{"formula": "Li3Al2Bi2", "sg": "C2/m, #12", "case": "biaxial ε_∥ = -2.4%, (100) plane", "xc": "PBEsol", "lattice parameter along the a axis [Å]": 16.96, "unit cell dimension b [Å]": 4.416, "c-axis lattice parameter [Å]": 4.261, "theoretical density [g/cm³]": 5.251, "mean NN distance [Å]": 2.793, "minimum first-shell coordination distance d_min of Bi [Å]": 2.761}
{"formula": "LiScN2I2", "sg": "P21/c, #14", "xc": "PET-MAD-S 1.6 (machine-learned potential)", "V/N [Å³/atom]": 28.4}
{"formula": "Sn4S5Se2Te", "sg": "Cm, #8", "case": "biaxial ε_∥ = +2.25%, (001) plane", "xc": "LDA", "electronic DOS in a window of about ±0.4 eV centered on the Fermi energy [states/eV per atom]": 0.146, "strain energy [meV/atom]": 6.502, "direction-averaged in-plane stress σ_ip (positive for tension) [GPa]": 1.859}
{"formula": "TiMoAl6", "sg": "P4/mmm, #123", "xc": "PBEsol", "remark": "without LO-TO splitting", "maximum zone-center phonon frequency (no LO-TO splitting) [cm^-1]": 375}
{"formula": "WAl", "sg": "Cmmm", "xc": "PET-MAD-S 1.6 (machine-learned potential)", "V/N [Å³/atom]": 15.2}
{"formula": "ZrAl", "sg": "R-3m", "xc": "PBE", "V/N [Å³/atom]": 20.2}
{"formula": "MoSSe", "sg": "P3m1, #156", "xc": "PBE+D3(BJ)", "V/N [Å³/atom]": 18.5}
{"formula": "Pt3ZnO6", "sg": "Cmmm", "xc": "r²SCAN", "lattice parameter along the a axis [Å]": 7.125, "unit cell dimension b [Å]": 9.959, "c-axis lattice parameter [Å]": 3.183, "theoretical density [g/cm³]": 10.98, "mean NN distance [Å]": 2.016}